Computed values

- ScInGa2Se6 in No. 164: GGA-PBE lattice parameter a 3.988 Å, lattice constant c 18.62 Å
- LiHg3 in No. 194, Zn on the Li site, 1-in-6 replacement: DFT-LDA lattice parameter a 6.185 Å, lattice constant c 4.698 Å, average bond length at the dopant site (12 nearest neighbors) 3.021 Å, change in average atomic volume 0.723 %
- HgZn3S4 in No. 6, +2% biaxial strain in the (010) plane ({11-20} of the parent hexagonal lattice): GGA-PBEsol lattice parameter a 6.490 Å, b lattice parameter 3.784 Å, lattice constant c 6.861 Å
- MoWSSe3 in No. 156, Br on the Se site (site 3 of 3), 1-in-12 replacement: PBE+D3(BJ) lattice parameter a 3.238 Å, lattice constant c 12.61 Å, average bond length at the dopant site (3 nearest neighbors) 2.608 Å, change in average atomic volume -0.138 %
- AgI in No. 225, Zn on the Ag site, 1-in-16 replacement: DFT-LDA lattice parameter a 5.894 Å, average bond length at the dopant site (6 nearest neighbors) 2.902 Å, change in average atomic volume -0.632 %
- Hf2ZrS2Se4, sheet: GGA-PBE lattice parameter a 3.739 Å, b lattice parameter 19.44 Å, thickness d from the bottommost to the topmost atom 3.241 Å
- In3Al2GaAs3Sb3 in Cm: r²SCAN lattice parameter a 7.484 Å, b lattice parameter 12.96 Å, lattice constant c 7.563 Å, interaxial angle β in the conventional cell 109.3 degrees
- HgZnSSe in P3m1: GGA-PBEsol lattice parameter a 4.019 Å, lattice constant c 6.791 Å, volumetric mass density 6.590 g/cm³, mean nearest-neighbour (NN) spacing 2.439 Å, min. internuclear distance 2.408 Å